Compound & Space group & Functional & Result \\
\hline
Sr$_{2}$MnSn$_{2}$O$_{8}$ & C2/m, #12 & r²SCAN+U & mean spins with what they induce (Mn) 3 μB \\
Cu12Ga3Al & P4/mmm & r2SCAN & mean Bader basin volume (Cu) 12.4 Å³; mean Bader basin volume (Ga) 12.8 Å³; mean Bader basin volume (Al) 7.2 Å³ \\
YbBi$_{2}$O$_{4}$I & P4/mmm, #123 & r²SCAN shifted to the HSE06 gap & refractive index at 589 nm (across c) 2.42; refractive index at 589 nm (along c) 2.34 \\
Zr3Se4 & Cmmm & r2SCAN & absorption of a small sphere in water (400 to 700 nm) 32 μm²/μm³; absorption of a small sphere in water (700 to 1350 nm) 7.8 μm²/μm³ \\
Ti2MnSi3 & P63/mmc & r2SCAN & plasma frequency 2.00 eV; rms Fermi velocity 1.85 ×10⁵ m/s; resistivity times mean free path 24.2 ×10⁻¹⁶ Ω m²; lowest plasma frequency 1.83 eV; highest plasma frequency 2.32 eV; resistivity times mean free path along best axis 19.0 ×10⁻¹⁶ Ω m² \\
Sc$_{4}$SnC$_{2}$Te & P-6m2, #187 & r2SCAN & absorption of a small sphere in water (400 to 700 nm) 19 μm²/μm³; absorption of a small sphere in water (700 to 1350 nm) 5.4 μm²/μm³ \\
InBr3 & C2/m & r²SCAN+rVV10 & electron mass (at 20° from the normal to the ab plane) 0.42 m_e; electron mass (at 20° from a) 0.49 m_e; electron mass (along b) 0.53 m_e \\
C$_{8}$H$_{5}$BrN$_{4}$ & P2$_{1}$/c, #14 & r²SCAN+rVV10 & electron mass (at 10° from a) 3.5 m_e; electron mass (at 10° from the normal to the ab plane) 11 m_e; electron mass (along b) 16 m_e \\
RhPt$_{12}$Sb$_{3}$ & P4/mmm, #123 & r2SCAN & magnetisation 0.059 T; spin polarisation at Fermi level -38 % \\
Sr2Cu12Zn5 & R-3m & r2SCAN & electrons per atom (filled shells, Cu 3d) 9.8; band centre from the Fermi level (filled shells, Cu 3d) -3.05 eV; electrons per atom (filled shells, Zn 3d) 10; band centre from the Fermi level (filled shells, Zn 3d) -7.68 eV \\
Ti$_{15}$VO$_{24}$ & P1, #1 & r²SCAN+U & bulk modulus 194 GPa \\
ordered Hg$_{0.5}$Cd$_{0.5}$Cl & R-3m, #166 & HSE06 & calculated least direct gap 3.24 eV; calculated band gap with spin-orbit coupling 1.78 eV; calculated least direct gap with spin-orbit coupling 3.17 eV \\